Crystal & Space group & System & Method & Remark & Lowest optical phonon at the zone centre (negative if imaginary) [cm⁻¹] \\
\hline
Hf$_{2}$Zr$_{3}$S$_{10}$ (hafnium zirconium sulfide) & - & two-dimensional (2D) nanosheet, +1.2% in-plane biaxial strain & PBE & - & 27.69 \\
Ta5TiC3Si3 & Cm & - & PET-OMAD-S (machine-learned potential) & - & 81.80 \\
intermetallic Na$_{2}$PtZn & P4/mmm, No. 123 & - & SevenNet-l3i5 (machine-learned potential) & - & 102.2 \\
In2NAs & P3m1 & - & CHGNet 0.3.0 (machine-learned potential) & doubtful: it relaxed to a cell whose proportions differ from the given one's by over 8% & 27.17 \\
hexagonal CdSe & - & +2% axial strain in the [0001] direction & PET-OMAD-S+D3(BJ) (machine-learned potential) & - & 30.15 \\
Ni3Sn2Bi2 & Cm & - & MACE-MPA-0 (machine-learned potential) & - & 70.75 \\
intermetallic Fe$_{4}$CoPt$_{2}$Ni & R3m, No. 160 & - & EAM (force field) & - & 101.3 \\
Cs2Cd3As2Se & P6/mmm & - & PBE & - & -63.12 \\